{"compound": "Ba3YScS6", "space_group": "R-3c", "system": "temperature: 600 K", "method": "r²SCAN+rVV10", "κL [W/(m·K)]": 1.2, "lattice thermal conductivity κ_pure of isotopically pure material [W/(m·K)]": 1.2, "lattice thermal conductivity of a polycrystal with 100 nm grains [W/(m·K)]": 1.0, "phonon thermal diffusivity [mm²/s]": 0.80, "volumetric heat capacity at constant volume [MJ/(m³ K)]": 1.54, "anharmonic phonon line width in % of frequency (heat-capacity-weighted average)": 4.5}
{"compound": "orthorhombic Li2NiO2", "method": "r²SCAN+U", "vibrational Helmholtz energy A_vib at 50 K [meV/atom]": 78, "vibrational Helmholtz energy A_vib at 100 K [meV/atom]": 77, "vibrational Helmholtz energy A_vib at 200 K [meV/atom]": 72, "vibrational Helmholtz energy A_vib at 298 K [meV/atom]": 61, "vibrational Helmholtz energy A_vib at 600 K [meV/atom]": -8, "vibrational Helmholtz energy A_vib at 1000 K [meV/atom]": -153}
{"compound": "ZnSnAsP", "space_group": "Cc", "method": "r2SCAN", "average self-force constant of Zn [N/m]": 103, "average self-force constant of Sn [N/m]": 177, "average self-force constant of As [N/m]": 158, "average self-force constant of P [N/m]": 167}
{"compound": "CrPSe3S", "space_group": "C2/m", "system": "temperature: 300 K", "method": "r²SCAN+rVV10", "upper cut-off frequency enclosing 50% of the integrated spectral thermal conductivity κ(ω) for 100 nm grains [cm⁻¹]": 45, "upper cut-off frequency enclosing 90% of the integrated spectral thermal conductivity κ(ω) for 100 nm grains [cm⁻¹]": 134}
{"compound": "half-Heusler HoPdBi", "system": "temperature: 300 K", "method": "r2SCAN", "upper cut-off frequency enclosing 50% of the integrated spectral thermal conductivity κ(ω) for 100 nm grains [cm⁻¹]": 67, "upper cut-off frequency enclosing 90% of the integrated spectral thermal conductivity κ(ω) for 100 nm grains [cm⁻¹]": 113}
{"compound": "BaRuIrO6", "space_group": "P312", "method": "r2SCAN", "distance to the convex hull [meV/atom]": 14, "cohesive energy (E_coh) [eV/atom]": 5.15, "volumetric mass density [g/cm^3]": 6.46, "ΔHf (incl. SOC) [eV/atom]": -1.544}
{"compound": "AuAsTeO6", "space_group": "P-31c", "system": "holes", "method": "r²SCAN with spin–orbit coupling", "remark": "The undoped crystal's own electrons and holes change the coefficient by 10 μV/K or more up to 10²¹ per cm³ at 300 K, up to 10²¹ at 600 K and up to 10²¹ at 900 K, and the second set's often at heavier doping and lower temperature too. Those values, of which some even have their sign reversed, hang on the overlap, and on giving electrons and holes the same relaxation time. r2SCAN can close a real gap", "600 K Seebeck coefficient when doped to 1e+18 carriers per cubic centimeter [μV K⁻¹]": 8, "600 K Seebeck coefficient when doped to 1e+19 carriers per cubic centimeter [μV K⁻¹]": 9, "600 K Seebeck coefficient when doped to 1e+20 carriers per cubic centimeter [μV K⁻¹]": 16, "600 K Seebeck coefficient when doped to 1e+21 carriers per cubic centimeter [μV K⁻¹]": 56}
{"compound": "PtCrSbO6", "space_group": "P42nm", "system": "temperature: 300 K", "method": "r²SCAN+U", "κL,a [W/(m·K)]": 31, "lattice thermal conductivity along the b axis [W/(m·K)]": 31, "lattice thermal conductivity along the c axis [W/(m·K)]": 43}
{"compound": "Ba2CaUO6", "space_group": "P21/c", "system": "temperature: 300 K", "method": "r2SCAN", "median mean free path of heat carriers [nm]": 11, "median group velocity of heat-carrying phonons [km s⁻¹]": 2.3, "median lifetime of heat-carrying phonons [ps]": 5.0}
{"compound": "YPtAs", "space_group": "P63/mmc", "method": "r²SCAN with spin–orbit coupling", "remark": "The undoped crystal's own electrons and holes change the coefficient by 10 μV/K or more up to 10²¹ per cm³ at 300 K, up to 10²¹ at 600 K and up to 10²¹ at 900 K, and the second set's often at heavier doping and lower temperature too. Those values, of which some even have their sign reversed, hang on the overlap, and on giving electrons and holes the same relaxation time. r2SCAN can close a real gap", "intrinsic σ/τ along the a axis at room temperature [×10¹⁸ per Ω m s]": 140, "intrinsic σ/τ along the a axis at 600 K [×10¹⁸ per Ω m s]": 140, "intrinsic σ/τ along the a axis at 900 K [×10¹⁸ per Ω m s]": 140, "relaxation-time-normalized electrical conductivity of the undoped crystal parallel to the c axis at room temperature [×10¹⁸ per Ω m s]": 240, "relaxation-time-normalized electrical conductivity of the undoped crystal parallel to the c axis at 600 K [×10¹⁸ per Ω m s]": 240, "relaxation-time-normalized electrical conductivity of the undoped crystal parallel to the c axis at 900 K [×10¹⁸ per Ω m s]": 230}
{"compound": "Ni2Ge", "space_group": "Pnma", "system": "temperature: 600 K", "method": "r2SCAN", "phonon frequency at which cumulative κ_lat reaches 50% of the total [cm⁻¹]": 66, "phonon frequency at which cumulative κ_lat reaches 90% of the total [cm⁻¹]": 188}
{"compound": "B2SeS2", "space_group": "I41md", "method": "r2SCAN", "√⟨u²⟩ per Cartesian component for B at 0 K [Å]": 0.056, "√⟨u²⟩ per Cartesian component for Se at 0 K [Å]": 0.042, "√⟨u²⟩ per Cartesian component for S at 0 K [Å]": 0.044}